Calculated properties

Formula, Case, Method, Remark, Result
Si0.92Al0.08O1.96 glass, -, r2SCAN, a learned potential made the glass, formation energy -2.924 eV/atom
Ag19Se81 glass, -, r²SCAN+rVV10, a learned potential made the glass, density 5.34 g/cm³
amorphous SiO2, "F on O's site, mean over sites, Fermi level at the valence band's top, against F2 molecules and O2 molecules", r2SCAN, the same calculation in HSE06 failed its lab check; a learned potential made the glass, formation energy (charge +1) -1.48 eV; formation energy (charge 0) 2.32 eV; formation energy (charge -1) 6.58 eV
amorphous La2Si2O7, "Hf on La's site, mean over sites", HSE06, this method failed its lab check; a learned potential made the glass, effective correlation energy U (charge 0) -0.53 eV
Sb0.5Se0.5 glass, -, r²SCAN+rVV10, a learned potential made the glass, density 5.42 g/cm³
non-crystalline Ni58Si7Zr35, -, r2SCAN, a learned potential made the glass; not converged, thermopower at 300 K 4.8 μV/K
Si16Te84 glass, -, HSE06, a learned potential made the glass, calculated gap without tail states 1.408 eV
Zn0.49Si0.3In0.21O1.405 glass, -, r²SCAN+rVV10, a learned potential made the glass, harmonic heat capacity (100 K) 0.223 J/(g K); harmonic heat capacity (150 K) 0.320 J/(g K); harmonic heat capacity (200 K) 0.395 J/(g K); harmonic heat capacity (250 K) 0.453 J/(g K); harmonic heat capacity (300 K) 0.497 J/(g K); harmonic heat capacity (400 K) 0.558 J/(g K)
non-crystalline Al19Ni16W65, -, r2SCAN, a learned potential made the glass, density 14.771 g/cm³; mean coordination 12.55; mean bond length 2.784 Å; formation energy 0.187 eV/atom
amorphous Al59Si27Ti14 oxide, -, r2SCAN, a learned potential made the glass, static dielectric constant 8.060
non-crystalline Co30Fe52Hf18, -, r2SCAN, a learned potential made the glass, density 9.90 g/cm³
In0.78Zn0.22O1.39 glass, -, r2SCAN, a learned potential made the glass, static dielectric constant 15.637